{"compound": "La4Pt", "space_group": "I4/m, No. 87", "system": "neutral Pt monovacancy, 25-atom cell", "method": "DFT-HSE06", "D(E) averaged from about 0.4 eV below to about 0.4 eV above EF [states/eV per atom]": 1.088}
{"compound": "AlB2-type VB2", "space_group": "P6/mmm, No. 191", "system": "Co on the vanadium site, 1 in 8", "method": "BEEF-vdW", "D(E) averaged from about 0.4 eV below to about 0.4 eV above EF [states/eV per atom]": 0.431, "spin polarization P close to the Fermi level [%]": -2.63, "total spin moment per cell [μ_B]": 2.135, "largest single-site spin moment (m_max) [μ_B]": 0.972}
{"compound": "ScPt2Zn3", "space_group": "P6/mmm, No. 191", "system": "neutral Zn on the Pt site, 36-atom cell", "method": "MS-PBEl", "D(E) averaged from about 0.4 eV below to about 0.4 eV above EF [states/eV per atom]": 0.469}
{"compound": "Pt4S3Te5", "space_group": "P3m1, No. 156", "system": "Se on the Te site (site 2 of 5), 1 in 20", "method": "r²SCAN+D3(BJ)", "D(E) averaged from about 0.4 eV below to about 0.4 eV above EF [states/eV per atom]": 0.329}
{"compound": "Mn2AlB2 MAB phase", "system": "W on the Mn site, 1 in 10", "method": "DFT-HSE06", "D(E) averaged from about 0.4 eV below to about 0.4 eV above EF [states/eV per atom]": 0.294, "spin polarization P close to the Fermi level [%]": -48.10, "total spin moment per cell [μ_B]": 24.08, "largest single-site spin moment (m_max) [μ_B]": 2.874}
{"compound": "ZrNiAuAl", "space_group": "P-6m2, No. 187", "method": "TM", "D(E) averaged from about 0.4 eV below to about 0.4 eV above EF [states/eV per atom]": 0.485}
{"compound": "Pt2SnSb3", "space_group": "Pm, No. 6", "system": "neutral Pt monovacancy (next to 4 Sb and 2 Sn), 24-atom cell", "method": "DFT-r2SCAN", "D(E) averaged from about 0.4 eV below to about 0.4 eV above EF [states/eV per atom]": 0.336}
{"compound": "FeCoAl", "space_group": "P3m1", "system": "neutral Fe-on-Co antisite (14-fold site), 36-atom cell", "method": "r²SCAN+rVV10", "D(E) averaged from about 0.4 eV below to about 0.4 eV above EF [states/eV per atom]": 0.644, "spin polarization P close to the Fermi level [%]": -39.04, "total spin moment per cell [μ_B]": 40.35, "largest single-site spin moment (m_max) [μ_B]": 2.824}